Simulation summary

According to r²SCAN-D4//ωB97X-D3(BJ), the bimolecular gas-phase exchange WOCl$_4$ + Al(C$_2$H$_5$)$_3$ → WO(C$_2$H$_5$)Cl$_3$ + Al(C$_2$H$_5$)$_2$Cl (remark: not checked against measurements) has an activation enthalpy at 298 K relative to the separated reactants on the singlet surface of -16.5 kJ mol⁻¹.

According to PW6B95-D3(BJ)//ωB97X-D3(BJ), the gas-phase reaction HfCl4 + Si(OH)(OSiH3)3 → Hf(OSi(OSiH3)3)Cl3 + HCl (second reactant: a molecular model of a lone silanol; surface modeled: silica) (remark: not checked against measurements; the saddle lies below the separated products; another of the model's groups binds in the highest saddle, which may lie too low) has an activation enthalpy at 298 K relative to the separated reactants on the singlet surface of -30.8 kJ mol⁻¹.

At the r²SCAN-D4//PBE0-D3(BJ) level, the gas-phase reaction Si(OMe)3(OiPr) → Si(OH)(OMe)3 + propene (remark: not checked against measurements) shows a ΔH^‡(298 K), single step of 226.6 kJ mol⁻¹.

According to PW6B95-D3(BJ)//ωB97X-D3(BJ), the gas-phase protolysis Rh(EtCp)(CO)2 + HI → RhI(CO)2 + EtCpH (EtCpH: 1-ethylcyclopentadiene) (remark: the same calculation in ωB97M-V missed its lab check on activation energies; the saddle lies below the separated products) has an activation enthalpy at 298 K relative to the separated reactants on the singlet surface of 66.6 kJ mol⁻¹.

According to PBE0-D3(BJ)//ωB97X-D3(BJ), the abstraction AlH(CH$_3$)$_2$(g) + OH(g) → AlH(CH$_2$)(CH$_3$)(g) + H$_2$O(g) (remark: the same calculation in ωB97M-V missed its lab check on activation energies; the saddle lies below the separated products) has an activation enthalpy at 298 K relative to the separated reactants on the doublet surface of -113.5 kJ mol⁻¹.

At the CCSD(T)//PBE0-D3(BJ) level, the gas-phase reaction SiH3(vinyl) → SiH2 + C2H4 (remark: not checked against measurements) shows a ΔH^‡(298 K), single step of 280.8 kJ mol⁻¹.

At the PBE0-D3(BJ) level, the gas-phase reaction Al(Me-amd)(CH3)2 → Al(CH3NC(CH2)NCH3)(CH3) + CH4 (Me-amd: N,N'-dimethylacetamidinate) (remark: the same calculation in ωB97M-V missed its lab check on main-group barriers) shows a ΔH‡_298 (single step) of 239.6 kJ mol⁻¹ and a ΔS‡(298 K, 1 bar), single step of -44 J/(mol K).

At the CCSD(T)//PBE0-D3(BJ) level, the gas-phase reaction Sn(NMe2)4 → SnH(NMe2)3 + MeN=CH2 (remark: not checked against measurements) shows a ΔH^‡(298 K), single step of 231.7 kJ mol⁻¹.